* free-standing HfO2 slab (parent phase: polar orthorhombic Pca21, orientation: (001), cation layers: 6), polar direction [001], 1×2 periodicity, OH⁻/H⁺ adsorbed on the positive/negative surface, 2 of each ion per 52 Å² cell: r2SCAN+rVV10 (remark: not checked against measurements) mean bond length in cation layer 1 (counted from the polarization's positive face) 2.072 Å, mean bond length in cation layer 2 (counted from the polarization's positive face) 2.133 Å, mean bond length in cation layer 3 (counted from the polarization's positive face) 2.131 Å, mean bond length in cation layer 4 (counted from the polarization's positive face) 2.130 Å, mean bond length in cation layer 5 (counted from the polarization's positive face) 2.144 Å, mean bond length in cation layer 6 (counted from the polarization's positive face) 2.076 Å
* alpha-quartz SiO2 in P3221, Cd on Si's site, charge -2: DFT-r2SCAN (remark: such values missed their lab check) initial-state O 1s binding-energy shift from the perfect crystal (mean over 4 atoms 2.1 Å from the defect's centre) -3.70 eV, initial-state O 1s binding-energy shift from the perfect crystal (one atom 3.4 Å from the defect's centre) -1.68 eV, initial-state O 1s binding-energy shift from the perfect crystal (mean over 2 atoms 3.5 Å from the defect's centre, the 3rd highest in value of 3 sorts there) -1.71 eV, initial-state O 1s binding-energy shift from the perfect crystal (one atom 3.5 Å from the defect's centre, the 2nd highest in value of 3 sorts there) -1.65 eV, initial-state O 1s binding-energy shift from the perfect crystal (one atom 3.5 Å from the defect's centre, the highest in value of 3 sorts there) -1.44 eV, initial-state O 1s binding-energy shift from the perfect crystal (one atom 3.6 Å from the defect's centre) -1.40 eV
* bixbyite In2O3, As atom occupying an In lattice site, In position of site symmetry S6, defect charge +2: DFT-PBEsol distance from As to O (the 6 nearest O) 1.90 Å, stretching force constant between As and O (the 6 nearest O) 4.1 eV/Å²
* vitreous ZrSiO4, one He atom, lowest-energy interstitial site of one cell, centre 2.53 Å from the nearest pristine host atom, shortest contact with the host He···O 2.56 Å, static configuration: r2SCAN+rVV10 (remark: a learned potential made the glass) Bader charge of He -0.02 e, largest displacement of an atom of the glass 0.04 Å, strain energy of the glass 0.00 eV
* gaseous Al(tBu)2, name: bis(tert-butyl)aluminium: ωB97M-V//ωB97X-D3(BJ) change in the cation's energy on relaxing from the neutral's geometry -0.68 eV, change in the anion's energy on relaxing from the neutral's geometry -0.29 eV
* the gas-phase ligand exchange IrCp(CO)2 + AlH3 → IrH(CO)2 + AlH2Cp: PBE0-D3(BJ)//ωB97X-D3(BJ) (remark: not checked against measurements; one step's saddle wasn't found in DFT) transition-state enthalpy at 298 K (relative to the separated reactants, singlet path, step 1 of 2) 28.8 kJ/mol
* β-ZrF4(100) with one added ZrF4 unit, reaction Zr* + 4 F* + Hhfac(g) → ZrF3(hfac)(g) + HF(g) at the added Zr atom (originally bonded to 6 F), 1.54 nm² cell: ωB97M-V//r2SCAN+rVV10 (remark: r2SCAN+rVV10 missed its lab check on which materials etch) overall reaction energy per atom removed 1.92 eV
* the reaction Ta(cyclo[CCHCHCHCH])* → Ta* + cyclo[CCHCHCHCH]* on Al-terminated Al3Ta(110): optB88-vdW//rev-vdW-DF2 (remark: this method puts whole depositions too far uphill) reaction energy (each species adsorbed separately) 2.08 eV
* H loss from N(CH3)2* to give CH3NCH2* and H* on the N-terminated (10-11) facet of epsilon-TaN: optB88-vdW//rev-vdW-DF2 (remark: not checked against measurements) reaction energy (each species adsorbed separately) -1.09 eV
* Y- and Ta-codoped o-ZrO2 (Pca2₁), Y at 6.25% and Ta at 6.25% of the cation sublattice, (001) thin film under +2% biaxial strain, one quasirandom Zr28Y2Ta2O64 supercell: r2SCAN+rVV10 density 6.106 g/cm³, effective polar phonon frequency 278 cm-1
* free pair of neutral iron and bismuth atoms, vs. E_cm, classical scattering on the repulsive part of V(r), lowest state found: scalar-relativistic r2SCAN (remark: not checked against measurements) momentum-transfer cross section (at 100 eV) 4.85 Å², momentum-transfer cross section (at 300 eV) 3.06 Å², momentum-transfer cross section (at 1000 eV) 1.69 Å², momentum-transfer cross section (at 3000 eV) 0.927 Å²
* isolated slab with 7 metal-atom layers built from bulk antipolar Pbca Hf0.5Zr0.5O2 in the (201) orientation, hkl relative to a 10.0 Å × 5.2 Å × 5.1 Å cell, alternating Hf and Zr cation planes, unpassivated: one-shot HSE06 on r2SCAN+rVV10 orbitals and geometries (remark: not checked against measurements; the k-mesh can miss a band edge) ionisation energy (face with the higher vacuum level) 6.82 eV, ionisation energy (face with the lower vacuum level) 6.78 eV, electron affinity (face with the higher vacuum level) 1.49 eV, electron affinity (face with the lower vacuum level) 1.45 eV, computed band gap (counting any surface states) 5.33 eV
* OsS(g) + e⁻ → Os(g) + S⁻(g): ωB97M-V//ωB97X-D3(BJ) (remark: not checked against measurements; includes a large, rough spin-orbit shift) thermochemical threshold energy at 0 K 1.74 eV
* bare CoSi2(111), ending in a Si-Co-Si trilayer, O atom (bonded to 2 Si of the surface) of adsorbed atomic O, coverage 0.91 per nm²: PBEsol ΔSCF on r2SCAN+rVV10 geometries (remark: its lab check passed, but had no case like this; a bond of the surface opens) core-level O 1s binding energy (from the Fermi level, calibrated to one measured line) 530.50 eV
* CsCl-type RuHf, structure optimized with r2SCAN: HSE06 + Boltzmann transport with a constant mean free path (remark: the same calculation in r2SCAN missed its lab check) apparent carrier density from the size of the mean Hall coefficient at 295 K 1.22 ×10²² cm⁻³, Hall mobility at 295 K per nm of mean free path 1.90 cm²/(V s)
* interstitial O near the a-Al2O3/a-InGaZn4O7 interface, site in a-Al2O3 at 5.4 Å from interface no. 2, bound to 1 O in the +2 state and to 4 Al in the -2 state: DFT-HSE06 (remark: one site in one model; its depth differs with its charge) net spin moment (charge state -2) 0.00 μB, length of the O atom's shortest bond, to Al (charge state -2) 1.795 Å, intrinsic atomic orbital (IAO) charge of the O atom (charge state -2) -0.87 e
* AlP in F-43m, Al-site Ga at the (111) ISF, charge state 0: r2SCAN (VASP) relaxation volume (far from the fault) -0.5 Å³
* O vacancy holding one H in amorphous Ga-Zn oxide (Ga:Zn = 1:2), charge 0, H coordinated by Ga at 1.68 Å and Zn at 1.93 Å, nearest-neighbour O of H at 2.60 Å: DFT-r2SCAN (remark: a learned potential made the glass) Bader charge of H -0.47 e
* the C11b WSi2(110) / one sheet of graphene / C11b WSi2(110) junction, listed from the bottom up, matched at 4:13:4 surface cells, strained by up to 1.2%, each crystal's close-packed rows turned from the last one's by 16° then 16°, taking the sheet's zigzag rows: vdW-DF-cx (remark: the same calculation in r2SCAN missed its lab check; an idealized interface; a lower structure may exist) work of adhesion (between the graphene and the upper WSi2) 0.51 J/m²
* polar orthorhombic (Pca21) HfO2 with Sn on 12.5% of the cation sites, zero pressure, one Hf28Sn4O64 SQS: DFT (LDA) (remark: not checked against measurements) lattice constant a 5.190 Å, lattice constant b 4.976 Å, lattice constant c 5.005 Å
* free pair of neutral bromine and lead atoms, head-on approach along the lowest potential curve found, at the stated c.m. energy: scalar-relativistic CCSD(T) (remark: not checked against measurements) distance of closest approach (at 300 eV) 0.965 Å, distance of closest approach (at 1000 eV) 0.715 Å, distance of closest approach (at 3000 eV) 0.520 Å
* strontium- and silicon-codoped wurtzite GaN, with 8.33% and 8.33% of cation sites occupied, respectively, zero external stress, random alloy modelled by one Ga40Sr4Si4N48 SQS, no domain walls: DFT-PBEsol (remark: not checked against measurements) elastic constant C11 288 GPa, elastic constant C12 116 GPa, elastic constant C13 99 GPa, elastic constant C33 304 GPa, elastic constant C44 76 GPa
* In-Ga-Zn oxide (amorphous, 2:1:1 metal atomic ratio), O atom (bonded to 2 In, 1 Ga and 1 Zn at 1.88 to 2.39 Å), quenched, defect-free, sample ID 6: LAK on r2SCAN geometries (remark: such values missed their lab check; a learned potential made the glass) quadrupole coupling C_Q of ¹⁷O -2.97 MHz
* orthorhombic RuZrP, after r2SCAN structural relaxation, unit cell with b < a < c: DFT-r2SCAN ballistic conductance per area (across the (001) plane) 0.468 ×10¹⁵ S/m², ballistic conductance per area (across the (100) plane) 0.390 ×10¹⁵ S/m², ballistic conductance per area (across the (010) plane) 0.432 ×10¹⁵ S/m², ballistic conductance per area (across the (110) plane) 0.395 ×10¹⁵ S/m², ballistic conductance per area (across the (101) plane) 0.445 ×10¹⁵ S/m², ballistic conductance per area (across the (011) plane) 0.451 ×10¹⁵ S/m²
* gaseous Re(NH2), name: amidorhenium: r2SCAN-D4//ωB97X-D3(BJ) (remark: not checked against measurements; includes a large, rough spin-orbit shift; a structure keeps a stray imaginary mode) anion vertical detachment energy 0.76 eV
* wurtzite AlN in P63mc, P on Al's site, charge -3, spin 1/2, about C1 symmetry, nucleus: Al with 4 N at 1.86 to 1.92 Å and 1 P at 2.55 Å, 2.55 Å from the atom with the most spin: PBEsol on HSE06 geometries (remark: this charge is never the stable one) quadrupole coupling eQVzz/h of ²⁷Al -3.86 MHz, net spin on the atom (in its Voronoi cell) 0.018 electrons
* dissociative (e,2e) reaction of gas-phase RuF3 leading to neutral RuF2 and the F⁺ ion: ωB97M-V//ωB97X-D3(BJ) (remark: not checked against measurements) thermochemical threshold energy at 0 K 20.62 eV
* [MoO2Cl2(OH)]²⁻(aq), trigonal bipyramidal, doublet: B3LYP-D4/C-PCM with 12 explicit outer waters mean bond length from Mo to Cl 2.513 Å, mean bond length from Mo to oxo 1.751 Å, mean bond length from Mo to hydroxide 1.989 Å, number of hydrogen bonds donated to the outer waters 1, number of hydrogen bonds accepted from the outer waters 9
* As-substituted 2H-WS2 (P63/mmc, 6.25% of the S sublattice, 2.3×10²¹ dopants/cm³), layered bulk crystal, periodic neutral dopants, pristine r2SCAN+rVV10 cell, no SOC: r2SCAN on r2SCAN+rVV10 geometries (remark: not checked against measurements) Fermi level below the valence band edge (undoped host with as many holes in jellium) 0.725 eV
* gas-phase reaction WO2F → WOF + O: ωB97M(2)//PBE0-D3(BJ) (remark: not checked against measurements) reaction enthalpy at 298 K 695.0 kJ/mol
* gaseous SiF3(NHtBu)⁻, doublet, anion of: (tert-butylamino)trifluorosilane: ωB97X-D3(BJ) (remark: the ion is at best metastable) zero-point energy 3.989 eV
* V_O with 2 added F near the a-Al2O3/a-SiO2 interface, 0.6 Å from interface 1 on the amorphous Al2O3 side: HISS (remark: one site in one model; a lower structure may be missing; not checked against measurements) binding energy (positive if bound) relative to 2 free F atoms (Fermi level at the VBM of amorphous Al2O3) 3.94 eV, binding energy (positive if bound) relative to 2 free F atoms (Fermi level at mid-gap of amorphous Al2O3) 10.45 eV